Crystal, Symmetry, Theory, Bulk modulus [GPa]
Al₄Nb₃O₁₄, "P1̄, No. 2", r²SCAN, 211
K₂MnRhH₆, "Fm3̄m, No. 225", r²SCAN, 47
Nb2ReRuAu2, P4mm, r²SCAN, 200
CsNa₂P₁₁, "P2₁, No. 4", r²SCAN, 15
Ni₃GaSi₅, "Imm2, No. 44", PBEsol, 157
BiNb3O10, P-1, r²SCAN, 116
Cu₂Si₂O₅, "P2/c, No. 13", r2SCAN+U+rVV10, 42
Ir₅Be₃Si₂, "I4/m, No. 87", r²SCAN, 294
Mg3Ti13C8, Pm-3m, r²SCAN, 140
CsIr2As2, I4/mmm, r²SCAN, 60
Li₂MgSiTe₃Se, "Pna2₁, No. 33", r²SCAN, 21
Na₂Si₂O₅, "P2/c, No. 13", r²SCAN, 55
KAg₃GaTa₃O₁₂, "P2₁/m, No. 11", PBEsol, 189
HfZr₂Si₂, "P4/mbm, No. 127", r²SCAN, 142
Sr₇PbCu₁₆O₂₄, "Pmmm, No. 47", r2SCAN+U, 109
MnRu₃Ga₄, "R3̄m, No. 166", r²SCAN, 188
Ca₂NiF₆, "P3̄, No. 147", r2SCAN+U+rVV10, 105
Be₃TeSe₂, "P3m1, No. 156", r2SCAN+rVV10, 73
Sn₄TeSe₇, "R3m, No. 160", r2SCAN+rVV10, 39
Ni₄Cu₂Be₃Si₃, "P2₁, No. 4", r²SCAN, 187
(N₂O)(PF₅)₇, "P3m1, No. 156", r2SCAN+rVV10, 13
W₃Te₂Se₄, "Cmcm, No. 63", r²SCAN, 31
LiIn2AsTeSe, Imm2, r2SCAN+rVV10, 39
Zr₄Ge₃Si₅, "I4̄m2, No. 119", r²SCAN, 126
FeCoSi₂, "P2₁, No. 4", r²SCAN, 234
KTi₁₂Sn₂Bi₄Sb₈, "P6/mmm, No. 191", r2SCAN+rVV10, 56
Zr₇Sn₁₅TaMoO₄₈, "P1, No. 1", r²SCAN, 200
ZrTa₂O₇, "C2/c, No. 15", r²SCAN, 147
Cu₃ZnRuIr₃Te₁₆, "R3̄, No. 148", r2SCAN+rVV10, 83
LaZr4C2N3, R-3m, PBEsol, 225
Sr₃SbBr₃, "Pm3̄m, No. 221", r²SCAN, 28
KWO3, Pn-3, r²SCAN, 111